First-principles data

Ga2La2Mg (space group P4/mbm), Zn at the Ga position, 1 of 12 replaced by DFT-LDA (remark: doubtful: the cell isn't fully relaxed) => substitutional energy 0.67 eV